## LaO$_6$Y$_3$ (space group #8)
MACE-MPA-0+D3(BJ) (machine-learned potential) results
formation energy referenced to the C2/m phases of Y$_2$O$_3$ and La$_2$O$_3$: 17.46 meV/atom